DFT results

formula, space group, theory, theoretical Eg [eV]
Ga₃AsTeSe₂, "Cm, No. 8", r2SCAN+rVV10, 0.45
AlSrSiN₃, "Cc, No. 9", HSE06 hybrid DFT, 4.60